Simulation summary

reaction RuCp(CO)* → Ru(CO)* + (Cp)* on Ru(10-11) by optB88-vdW//rev-vdW-DF2 (remark: this method puts whole depositions too far uphill) -> reaction energy (each species adsorbed separately) 0.01 eV
Al(CH3)2F* → Al(CH3)F* + CH3* on Mo(111) by r²SCAN+rVV10//rev-vdW-DF2 (remark: this method puts whole depositions too far uphill) -> reaction energy (each species adsorbed separately) 0.13 eV